First-principles data

[r²SCAN] Mo2C (dimolybdenum carbide) (Pbcn), Li at an interstitial site (Li_i): Bader charge on Li = 0.76 e, atomic magnetic moment of lithium = 0 Bohr magnetons, relaxation volume ΔV_rel = 7.5 Å3, nearest Li–C separation = 2.24 Å, nearest Li–Mo separation = 2.28 Å
[r²SCAN] TaN (tantalum mononitride) (P-6m2), Ta-site Li (Li_Ta) (remark: a structure wasn't relaxed in its final electronic state): Bader charge on Li = 0.87 e, atomic magnetic moment of lithium = 0.02 Bohr magnetons, relaxation volume ΔV_rel = -2.5 Å3, nearest Li–N separation = 2.29 Å, nearest Li–Ta separation = 2.81 Å
[r²SCAN] wurtzite gallium(III) nitride (P6_3mc), Al–Li complex (Al_Ga–Li_i), charge +1, atom: Li with 3 N at 1.95 to 1.97 Å and 6 Ga at 2.31 to 2.41 Å, part of the defect: net Bader charge on Li in the ground state = 0.81 e
[r2SCAN (VASP)] SiC (silicon carbide) (P6_3mc), Li interstitial at the (6,2) double Shockley stacking fault on the (0001) plane, 4H polytype, Zhdanov numbers counted towards the Si face, charge +1: Li Bader charge (lowest site near the fault's middle) = 0.8 e, shortest Li-C distance on the lowest site near the fault's middle = 1.890 Å